First-principles data

Within HSEsol, orthorhombic cesium dysprosium zinc telluride (CsDyZnTe3) (Cmcm) is found to have a formation energy of -1.29 eV per atom.